Calculations on orthorhombic YNiO₃ perovskite (100) (8.2 Å film) with r²SCAN yield an electron affinity χ of 5.72 eV. With r²SCAN+SOC, we obtain for Pd₈AuIn₂ (110) (C2/m, no. 12) (7.7 Å film) an electronic DOS in a window of about ±0.2 eV centered on the Fermi energy of 0.528 states/eV per atom. With HSE06+D3, we obtain for a sheet of CaMgP₂Se₆ (R3, no. 146) (4 layers) a mean nearest-neighbour (NN) spacing of 2.320 Å, a vertical height h between the lowest and highest atoms of 24.42 Å and an average interlayer spacing of 6.969 Å. Calculations on MoMn₂Ga (110) (P4/mmm, no. 123) (8.4 Å film) with GGA-PBEsol (remark: doubtful) yield an electronic DOS in a window of about ±0.2 eV centered on the Fermi energy of 0.741 states/eV per atom, a spin polarization near the Fermi level of -24.36 % and a largest atomic spin magnetic moment of 1.899 μB. With r²SCAN, we obtain for Ta₃Ru (Fm3̄m, no. 225) a lattice parameter a of 6.429 Å. Calculations on Ba₂LaAg₆ (101̄0) (P6/mmm, no. 191) (7.2 Å film) with r²SCAN+SOC yield a vacuum work function of 2.85 eV. With r²SCAN, we obtain for Sc₄NbCo₅ (P4/mmm, no. 123) a lattice parameter a of 3.119 Å, a c lattice constant of 15.77 Å, a density ρ of 6.138 g/cc, a mean nearest-neighbour (NN) spacing of 2.673 Å and a minimum nearest-neighbour distance of 2.626 Å. With HSE06, we obtain for Fr₄NaLi₃Te₄ (I4̄2m, no. 121) a density ρ of 5.276 g/cc, a mean nearest-neighbour (NN) spacing of 3.245 Å, a lattice parameter a of 7.311 Å, a c lattice constant of 17.03 Å, a mean nearest-neighbour (NN) distance of sodium for a coordination number of 4 of 3.075 Å and a mean nearest-neighbour (NN) distance of lithium for a coordination number of 4 of 2.955 Å. Calculations on a sheet of LiSO₃F (C2/m, no. 12) (2 layers) with HSE06 yield an electron affinity χ of 1.34 eV. Calculations on Mo substituting for Nb in Nb3In (Pm-3n) (1 in 24) with TM yield an electronic DOS in a window of about ±0.4 eV centered on the Fermi energy of 1.244 states/eV per atom. With MS-PBEl, we obtain for D022 TaAl₃ (I4/mmm, no. 139) an electronic DOS in a window of about ±0.4 eV centered on the Fermi energy of 0.186 states/eV per atom. With GGA-PBEsol, we obtain for Ca6GaAu7 (P1) (far pair) (remark: doubtful: the cells may differ in a second way, such as a distortion that only some of them made, so their differences needn't come from the stated change) a defect pairing energy (negative when pairing is favourable) of -0.214 eV.